Task: estimate the optB88-vdW//r2SCAN+rVV10 result for the reaction Hf(NEtMe)4 → HfC12H32N4(H)* (in which the surface's O-H bond parts, with what it took from the surface in brackets; Hf(NEtMe)4 = tetrakis(ethylmethylamido)hafnium) on OH-terminated amorphous HfO2 (6.7 OH nm⁻²) (lateral cell area: 1.19 nm²) (remark: r2SCAN+rVV10 missed its lab check on barriers; one patch of a glass that a learned potential made).
Answer: energy of the transition state with respect to the separated reactants -1.73 eV

Q: What does optB88-vdW//r2SCAN+rVV10 give for the reaction HfCl4 → HfCl3* + Cl* at a full inhibitor layer of (dimethylamino)trimethylsilane (bound by SiMe3(NMe2) → SiMe3(NMe2)*; 0.9 per nm²) on amorphous Al2O3 with 7.2 F per nm² (1.11 nm² cell) (remark: not checked against measurements; from a constrained structure, not a true saddle; one patch of a glass that a learned potential made; the slab has a lower form)?
A: The energy of the transition state with respect to the separated reactants is -0.76 eV, the activation barrier relative to the adsorbed state is 0.66 eV and the shift of the transition-state energy by the inhibitor, inhibited less uninhibited surface, each at its best site is 0.45 eV.

Task: estimate the r2SCAN+rVV10 result for the reaction [C2H3O2]* + Hf(OiPr)4 → OiPr* + [C2H3O2]Hf(OiPr)3* (Hf(OiPr)4 = tetraisopropoxohafnium) at a full inhibitor layer of acetic acid (bound by AcOH → C2H3O2* + ½ H2; 6.7 per nm²), less one molecule per cell, on bare Cu(111) (1.48 nm² cell) (remark: not checked against measurements).
Answer: reaction energy from the separated reactants to the adsorbed products -1.04 eV

Q: What does transition-state theory on rev-vdW-DF2//r2SCAN+rVV10 give for MoCl5 adsorbed on a full inhibitor layer of (dimethylamino)dimethyl(3,3,3-trifluoropropyl)silane (bound by SiMe2(C2H4CF3)(NMe2) → SiC6H13NF3* + CH3*; 1.3 per nm²), less one molecule per cell, on W (110), bare (1.48 nm² periodic slab, gas held at 10 Pa) (remark: not checked against measurements; with estimated vibrations)?
A: The log10 θ_mol,eq (fractional, non-reactive) at 400 °C is 0.0.

Q: What does HSE06-D3(BJ)//r2SCAN+rVV10 give for the reaction [C4H9S]* + MoO2Cl2 → Cl* + [C4H9S]MoO2Cl at a full inhibitor layer of butanethiol (bound by BuSH + NH2* → C4H9S* + NH3; 3.4 per nm²) on Si(100)-(2×1) surface with one NH2 and one H per dimer and all NH2 groups aligned on one side of the row (lateral cell area: 1.18 nm²) (remark: not checked against measurements)?
A: The reaction energy from the separated reactants to the adsorbed products is -0.65 eV and the overall reaction energy, separated reactants to separated products is 0.26 eV.

Task: estimate the transition-state theory on HSE06-D3(BJ)//r2SCAN+rVV10 result for the reaction Ru(PhEt)(Et-chd) → Ru(PhEt)* + Et-chd (Ru(PhEt)(Et-chd) = (1-ethyl-1,4-cyclohexadiene)(ethylbenzene)ruthenium) at a full inhibitor layer of (dimethylamino)trimethylsilane (bound by SiMe3(NMe2) + H* → SiC3H9* + C2H7N; 0.7 per nm²) on methyl-functionalized amorphous SiO2 (model of SiOCH) with 2.8 Si-CH3/nm² and 1.4 OH/nm² (1.45 nm² periodic slab, gas held at 10 Pa) (remark: not checked against measurements; crowded by its periodic images; no saddle was found; one patch of a glass that a learned potential made; the products lie above the transition state; the slab may have a lower form; with estimated vibrations).
Answer: log10 of the net rate per site in s⁻¹ at 150 °C, ignoring competing reactions -33.0, log10 of the net rate per site in s⁻¹ at 250 °C, ignoring competing reactions -25.9 and log10 of the net rate per site in s⁻¹ at 350 °C, ignoring competing reactions -21.0

Q: What does RPBE//r2SCAN+rVV10 give for an inhibitor layer of aniline (bound by aniline → C6H6N* + ½ H2) on Rh (111), bare (lateral cell area: 0.99 nm²) (remark: r2SCAN+rVV10 missed its lab check on layers' densities and losses; its electronic state is in doubt)?
A: The saturation coverage θ_sat (filled until no sites remain or further molecules gain over 2.0 eV less than the first) is 4.0 molecules per nm².

Q: What does transition-state theory on rev-vdW-DF2//r2SCAN+rVV10 give for the reaction Ru(tmm)(CO)3 → C7H5O3Ru* + H* (by C-H scission; Ru(tmm)(CO)3 = tricarbonyl(trimethylenemethane)ruthenium) at a full inhibitor layer of ethanol (bound by EtOH + OH* → C2H5O* + H2O; 5.7 per nm²) on wurtzite CoO(0001) with 5.7 bridging OH per nm² (a model of cobalt's native oxide) (1.40 nm² cell, gas at 10 Pa) (remark: not checked against measurements; an unconfirmed saddle; the inhibitors move aside, over an unknown barrier; the product can fall back, so it assumes a further step that takes 1 s; this method nearly closes the oxide's gap; with estimated vibrations)?
A: The log10 of the net rate per site in s⁻¹ at 150 °C, ignoring competing reactions is -45.8, the log10 of the net rate per site in s⁻¹ at 250 °C, ignoring competing reactions is -39.7 and the log10 of the net rate per site in s⁻¹ at 350 °C, ignoring competing reactions is -35.5.

Task: estimate the transition-state theory on rev-vdW-DF2//r2SCAN+rVV10 result for the reaction Ru(tmm)(CO)3 → C7H5O3Ru* + H* (by C-H scission; Ru(tmm)(CO)3 = tricarbonyl(trimethylenemethane)ruthenium) at a full inhibitor layer of ethanol (bound by EtOH → C2H5O* + ½ H2; 5.4 per nm²), less one molecule per cell, on Co (0001), bare (1.47 nm² periodic slab, gas held at 10 Pa) (remark: not checked against measurements; assumes that the H is carried off; from a constrained structure, not a true saddle; the inhibitors move aside, over an unknown barrier; the reference layer relaxed to a lower form; the top may be a constrained point on the way into the layer; with estimated vibrations).
Answer: log10 of the net rate per site in s⁻¹ at 150 °C, ignoring competing reactions -7.5, log10 of the net rate per site in s⁻¹ at 250 °C, ignoring competing reactions -6.3 and log10 of the net rate per site in s⁻¹ at 350 °C, ignoring competing reactions -5.5

Q: What does transition-state theory on HSE06-D3(BJ)//r2SCAN+rVV10 give for the reaction O-H* + MoCp2H2 → O-MoH2(C5H5)* + CpH (MoCp2H2 = bis(cyclopentadienyl)dihydridomolybdenum) on OH-terminated amorphous Ta2O5 (4.7 OH nm⁻²) (1.27 nm² periodic slab, gas held at 10 Pa) (remark: r2SCAN+rVV10 missed its lab check on sticking probabilities; one patch of a glass that a learned potential made; the slab has a lower form; with estimated vibrations)?
A: The common logarithm of the forward reaction rate coefficient (per second, from the adsorbed state) at 250 °C is -9.8.

Task: estimate the r2SCAN+rVV10 result for hydridodimethylaluminium adsorbed on Ru (0001), bare (lateral cell area: 1.01 nm²).
Answer: Δμz of the cell on adsorption, with z along the outward normal and positive meaning positive end outward 0.45 e Å, work function change ΔΦ on adsorption -0.84 eV, ΔE_ZPE of adsorption 0.01 eV and entropy change upon adsorption within the harmonic approximation, T = 250 °C, p = 1 bar -202 J/(mol K)

Task: estimate the optB88-vdW//r2SCAN+rVV10 result for the reaction O-H* + Ru(acac)3 → O-Ru(acac)2* + Hacac (Ru(acac)3 = tris(acetylacetonato)ruthenium) on OH-terminated disordered RuO2 layer on Ru(0001) at 3.8 OH/nm², modelling native ruthenium oxide (lateral cell area: 1.57 nm²) (remark: r2SCAN+rVV10 missed its lab check on barriers; its electronic state is in doubt; one patch of a glass that a learned potential made).
Answer: activation barrier relative to the adsorbed state 1.12 eV and energy of the transition state with respect to the separated reactants -0.67 eV

Task: estimate the transition-state theory on rev-vdW-DF2//r2SCAN+rVV10 result for the reaction [C4H9S]* + GaMe3 → Me* + [C4H9S]GaMe2 (GaMe3 = trimethylgallium) at a full inhibitor layer of butanethiol (bound by BuSH → C4H9S* + ½ H2; 5.6 per nm²) on TiN(100) (clean surface) (1.78 nm² periodic slab, gas held at 10 Pa) (remark: not checked against measurements; from a constrained structure, not a true saddle; the products lie above the transition state; the reference layer relaxed to a lower form; the top may be a constrained point on the way into the layer; with estimated vibrations).
Answer: log10 of the reaction probability at 250 °C -23.4

Q: What does transition-state theory on rev-vdW-DF2//r2SCAN+rVV10 give for the reaction MoCl5 → MoCl4* + Cl* at a full inhibitor layer of pyridine (bound by pyridine → C5H4N* + ½ H2; 5.2 per nm²) on clean distorted cubic-phase TaN(100) (1.54 nm² periodic slab, gas held at 10 Pa) (remark: not checked against measurements; each molecule is taken to wait as the bound ion; from a constrained structure, not a true saddle; its electronic state is in doubt; the adsorbed precursor is ionized, so this holds only at about one per cell; the ideal slab's distortion is peculiar to this cell; the reference layer relaxed to a lower form; with estimated vibrations)?
A: The Arrhenius activation energy of the surface reaction starting from the adsorbed state at 400 °C is 1.25 eV, the common logarithm of the forward reaction rate coefficient (per second, from the adsorbed state) at 400 °C is 1.0 and the log10(r_fwd / s⁻¹) per site at 400 °C, reverse reaction neglected is 1.0.

Q: What does transition-state theory on optB88-vdW//r2SCAN+rVV10 give for the reaction C5H14NSi* → CH2* + C4H12NSi* at a full inhibitor layer of (dimethylamino)trimethylsilane (bound by SiMe3(NMe2) → SiC5H14N* + ½ H2; 1.8 per nm²) on Pt (111), bare (lateral cell area: 1.67 nm²) (remark: r2SCAN+rVV10 missed its lab check on layers' densities and losses; with estimated vibrations)?
A: The Arrhenius activation energy of the forward reaction at 250 °C is 0.78 eV, the lg(k_forward/s⁻¹) at 250 °C is 5.4 and the log10(r_fwd / s⁻¹) per site at 250 °C, reverse reaction neglected is 5.4.

Task: estimate the r2SCAN+rVV10 result for the reaction Ru(EtCp)2 → C14H17Ru* + H* (by C-H scission; Ru(EtCp)2 = bis(ethylcyclopentadienyl)ruthenium) on Ta (110), bare (lateral cell area: 1.23 nm²).
Answer: dTS(C–H) of the bond cleaved in the reaction 1.50 Å and lower limit of the transition-state imaginary frequency 1101 1/cm